DFT results

1. Ti3Ru2 (P4/mmm): MACE-MPA-0 (machine-learned potential) volume 15.0 Å³/atom
2. YNi4Sb2 (P42/mnm), (1 0 0) surface plane, 11.1 Å film: DFT-r2SCAN (remark: doubtful: the cells may differ in a second way, such as a distortion that only some of them made, so their differences needn't come from the stated change) work function 4.06 eV
3. SrPd2P4 (I4/mmm): DFT-PBEsol density of states within about 0.2 eV of the Fermi level 0.179 states/eV per atom, shear modulus (Hill average) 35.50 GPa, Young's modulus (Hill average) 95.75 GPa, elastic constant C11 189.3 GPa, elastic constant C12 51.77 GPa, elastic constant C13 78.14 GPa
4. Ti2TaSb (P42/mmc): DFT-r2SCAN lattice constant a 5.200 Å, lattice constant c 5.284 Å
5. CaY2Cu (P4/mmm), (110) surface, 7.4 Å film: DFT-HSE06 work function 2.96 eV
6. PdAu2In (I-4m2): BLYP density of states within about 0.4 eV of the Fermi level 0.340 states/eV per atom
7. RbScS2 (R-3m), (11-20) surface plane, 9.5 Å film: DFT (LDA) ionization energy 4.47 eV
8. Ca4MgTe5 (R-3m), (11-20) surface plane, 6.6 Å film: DFT-HSE06 calculated smallest direct gap 1.588 eV
9. In2CrTeO8 (Cmmm): MACE-MPA-0 (machine-learned potential) volume 12.2 Å³/atom
10. Hf4TaSSe9 (P1), neutral Se vacancy (site 9 of 9), 30-atom cell: HISS density of states within about 0.4 eV of the Fermi level 0.086 states/eV per atom
11. Ba4AgZn (P4/mmm): DFT-HSE06 bulk modulus 14 GPa
12. Ti2Rh9Cu (P4/mmm), H_i^{×} center, 48-atom cell, from the pure elements: DFT-HSE06 (remark: doubtful: it includes the strain energy of another functional's geometry) formation energy -0.25 eV